Task: estimate the SevenNet-l3i5 (machine-learned potential) result for MgCd2HgO4 [Cmmm].
Answer: highest zone-centre vibration of the computed cell 431.8 cm⁻¹

Task: estimate the r2SCAN result for PbB2ZrS5O [P1].
Answer: highest zone-centre vibration of the computed cell 1220 cm⁻¹ and energy of mixing from PbB2ZrO6 and PbB2ZrS6 in the R-3 structure 3.796 meV/atom